First-principles data

Calculations on Na3LiH4S4 (P1) with DFT (PBEsol) yield a static k value of 5.0.
With DFT (PBEsol), we obtain for Zn₂Mg₂SeS₃ (No. 5) a static k value of 8.0.
With r²SCAN+D3(BJ)-ATM, we obtain for RhNaS₂ (No. 164) (+2% uniaxial strain along [11-20]) a static k value of 11.9.
Calculations on KP₃ (No. 140) (on the lattice of RbP3) with r²SCAN+D3(BJ)-ATM yield a static k value of 8.6.
Calculations on Ag₃LiNa₂C₆ (No. 155) (+2.25% uniaxial strain along [11-20], other dimensions held) with DFT (PBEsol) yield a static k value of 5.4.
Calculations on SnAl₂CaO₆ (No. 146) with DFT (r2SCAN) yield a static k value of 11.9.
With DFT (PBEsol), we obtain for AlScO₃ (No. 155) a static k value of 16.3.
With DFT (PBEsol), we obtain for Si₃GeN₄O₂ (No. 1) a static k value of 6.6.